Simulation summary

With PBEsol on r²SCAN geometries, we obtain for Ru impurity in TiSi (Pnma) (rich limits set by the pure elements or spontaneous vacancies, ignoring other compounds) (remark: the same calculation in r2SCAN missed its lab check) an equilibrium Ea for Ti-vacancy-assisted diffusion from the ground-state site, Ti-rich of 7.67 eV and an activation energy for Ti-vacancy-mediated diffusion at equilibrium under Si-rich conditions, referenced to the most stable site of 4.56 eV.